First-principles data

| Compound | Space group | System | Theory | Remark | Result | lab value |
|---|---|---|---|---|---|---|
| orthorhombic GeSiTa2 | Cmmm | - | GGA-PBEsol | - | density of states within about 0.2 eV of the Fermi energy 0.424 states/eV per atom; average electron speed at the Fermi level 7.313 10⁵ m/s; VRH shear modulus G 82.28 GPa; VRH-averaged elastic modulus E 214.9 GPa; Poisson's ratio (Hill) 0.306; polycrystalline longitudinal sound velocity 4.939 km/s | - |
| tetragonal FeNiSi2Ti | I-4m2 | - | MACE-MPA-0 (machine-learned potential) | without LO-TO splitting | highest phonon wavenumber at q = 0 (without LO–TO splitting) 493 1/cm | - |
| LaCuO3 | R-3c | - | r2SCAN meta-GGA | - | density of states within about 0.2 eV of the Fermi energy 0.246 states/eV per atom | - |
| tetragonal CoPt2Sn | P4/mmm | on the lattice of RhPt2Sn | PBEsol+SOC | - | density of states within about 0.2 eV of the Fermi energy 0.792 states/eV per atom; maximum atom-resolved spin moment 1.091 μ_B; maximum magnitude of the site-projected orbital moment 0.096 μ_B | - |
| LaPdGe2Si | I4mm | +2% biaxial strain in the (100) plane | r2SCAN meta-GGA | - | density of states within about 0.2 eV of the Fermi energy 0.240 states/eV per atom; ⟨σ∥⟩ (tension positive) 2.512 GPa | - |
| monoclinic K3Pr2S6Y | C2/m | - | r2SCAN+SOC | - | magnetic moment 0.3 μ_B/atom | - |
| rhombohedral BaO3Ti | - | at 8 GPa | HSE06 hybrid DFT | - | calculated bandgap 3.4 eV | BaO3Ti (P4mm) at ambient pressure: band gap = 3.25 eV |
| cubic AuGaHfPd | F-43m | - | MACE-MPA-0 (machine-learned potential) | - | V/N 17 Å³ per atom | - |
| cubic AuCa2Pd | Fm-3m | - | r2SCAN meta-GGA | without LO-TO splitting | highest phonon wavenumber at q = 0 (without LO–TO splitting) 213 1/cm | - |
| kesterite-type Cu2GeSe4Zn | - | - | DFT-LDA | - | VRH shear modulus G 32.07 GPa; VRH-averaged elastic modulus E 84.25 GPa; single-crystal elastic constant C11 102.5 GPa; single-crystal elastic constant C12 61.89 GPa; single-crystal elastic constant C13 61.94 GPa; single-crystal elastic constant C33 100.9 GPa | - |
| trigonal CN4V2W3 | P3m1 | - | r2SCAN meta-GGA | - | heat of formation -0.7 eV per atom | - |
| triclinic In2MgSe2Te2 | P1 | - | PET-OMat-S (machine-learned potential) | - | minimum optical phonon frequency ω_min at the Γ point (imaginary modes negative) 54.73 1/cm | - |
| tetragonal La2Mn2O3Te2 | I4/mmm | -2.4% biaxial strain in the (100) plane, other dimensions held | r2SCAN meta-GGA | - | magnetic moment 0.0 μ_B/atom | - |
| rhombohedral Cu2NiSr | R3m | - | LAK | - | calculated bandgap 0.0 eV | - |
| InGaAs2 | I-42d | - | GGA-PBEsol | - | heat of formation -0.3 eV per atom | - |
| tetragonal H2NNa | P-421m | - | r2SCAN+rVV10 | doubtful: it includes the strain energy of another functional's geometry | heat of formation -0.5 eV per atom | H2NNa (Fddd): formation enthalpy = -118.8 kJ/mol (298 K) |
| tetragonal CuRh2W | I4/mmm | - | HISS | without LO-TO splitting | highest phonon wavenumber at q = 0 (without LO–TO splitting) 253 1/cm | - |
| tetragonal Ag2Au3 | I4/mmm | - | DFT-LDA | doubtful: it includes the strain energy of another functional's geometry | heat of formation 0.0 eV per atom | - |
| NaSnAs | P3m1 | - | DFT-LDA | doubtful: the gap is so narrow that the bands may be inverted | hole conductivity effective mass (directional harmonic mean) 0.390 m₀ | - |
| trigonal AlGa3N4 | P3m1 | - | DD-r2SCANH | - | calculated bandgap 4.1 eV | Al0.25Ga0.75N (alloy): optical gap = 4.2 eV (film, nanostructure, 10 K, approximate absorption edge, waveguide layer in GaN quantum dot heterostructure, photoluminescence excitation) |
| monoclinic LaNbO6Sr2 | C2/m | - | r2SCAN meta-GGA | without LO-TO splitting | highest phonon wavenumber at q = 0 (without LO–TO splitting) 758 1/cm | - |
| PtZn2In | I-4m2 | - | mBEEF | - | heat of formation -0.3 eV per atom | - |
| Fe3PbSn2 | P6/mmm | - | rev-vdW-DF2 | not the ground state | calculated bandgap 0.0 eV | - |
| tetragonal AsNi5Si | P4/mmm | - | r2SCAN meta-GGA | - | density of states within about 0.2 eV of the Fermi energy 0.552 states/eV per atom | - |